DFT results

Formula & Symmetry & Functional & Remark & Energy of mixing from GeSi3O8 and SnSi3O8 in the C2 structure [meV/atom] \\
\hline
ordered Sn$_{0.125}$Ge$_{0.125}$Si$_{0.75}$O$_{2}$ & No. 5 & PBE+D3(BJ) & doubtful: it includes the strain energy of another functional's geometry & 2.188 \\